[ωB97X-D3(BJ)] saddle point for the gas-phase Ir(CH2CHCH2)(CO)3 + SiH2Cl2 → IrCl(CO)3 + SiH2ClCH2CHCH2 ligand-exchange reaction, on the singlet surface: Ir-C distance (breaking bond) = 2.30 Å, Ir-C Mayer bond order (breaking bond) = 0.92, Si-Cl distance (breaking bond) = 2.38 Å, Si-Cl Mayer bond order (breaking bond) = 0.67, Ir-Cl distance (forming bond) = 3.26 Å, Ir-Cl Mayer bond order (forming bond) = 0.17
[ωB97X-D3(BJ)] gas-phase ligand exchange IrCp(CO)2 + AlCl3 → IrCl(CO)2 + AlCpCl2: Ir-C distance (reacting bond in the first reactant) = 2.24 Å, Ir-C Mayer bond order (reacting bond in the first reactant) = 1.81, Hirshfeld charge on the Ir in the first reactant = 0.04 e, Al-Cl distance (reacting bond in the second reactant) = 2.07 Å, Al-Cl Mayer bond order (reacting bond in the second reactant) = 1.27, Hirshfeld charge on the Al in the second reactant = 0.54 e
[ωB97X-D3(BJ)] reactant complex of the gas-phase ligand exchange Ir(EtCp)(cod) + Al(CH3)3 → Ir(CH3)(cod) + Al(EtCp)(CH3)2, singlet; cod: 1,5-cyclooctadiene: Ir-C distance (bond that the reaction breaks) = 2.20 Å, Ir-C Mayer bond order (bond that the reaction breaks) = 2.00, Al-C distance (bond that the reaction breaks) = 1.97 Å, Al-C Mayer bond order (bond that the reaction breaks) = 1.05, Ir-C distance (bond that the reaction forms) = 4.61 Å, Ir-C Mayer bond order (bond that the reaction forms) = 0.00
[ωB97X-D3(BJ)] reactant complex of the gas-phase ligand exchange Ir(EtCp)(chd) + Al(CH3)3 → Ir(CH3)(chd) + Al(EtCp)(CH3)2, singlet; chd: 1,3-cyclohexadiene: Ir-C distance (bond that the reaction breaks) = 2.20 Å, Ir-C Mayer bond order (bond that the reaction breaks) = 2.11, Al-C distance (bond that the reaction breaks) = 1.98 Å, Al-C Mayer bond order (bond that the reaction breaks) = 1.07, Ir-C distance (bond that the reaction forms) = 3.82 Å, Ir-C Mayer bond order (bond that the reaction forms) = 0.00